Simulation summary

Crystal, System, Functional, Germanium–chlorine distance for the bond that the reaction forms [Å], Ge–Cl Mayer BO (bond made in the reaction)
precursor complex in the gas-phase ligand metathesis of RhCl(CO)2 with GeH4 giving RhH(CO)2 and GeH3Cl, multiplicity = 1, ωB97X-D3(BJ), 3.21, 0.06
the reactant complex of the gas-phase ligand exchange RhCl3 + GeH4 → RhHCl2 + GeH3Cl, singlet, ωB97X-D3(BJ), 3.15, 0.03